Simulation summary

amorphous Ga-Zn oxide (Ga:Zn = 1:1), O atom (bonded to 3 Ga and 1 Zn; to 2 Ga and 1 Zn without the defect; 3.54 Å from the defect) at an O vacancy holding one H (charge -1; as H on metal; the missing O was bonded to 1 Ga and 3 Zn; nearest metals Zn at 1.7 Å, Zn at 1.9 Å, Ga at 2.2 Å, Zn at 2.6 Å and Ga at 3.2 Å); r2SCAN (remark: such values missed their lab check; a learned potential made the glass; metals trap two of the electrons); quadrupole coupling C_Q of ¹⁷O 2.87 MHz; field-gradient asymmetry η 0.43